Calculated properties

## rhodium(IV) oxide (space group #136)
DFT (PBE) results
DOS near EF (about ±0.2 eV): 0.654 states/eV per atom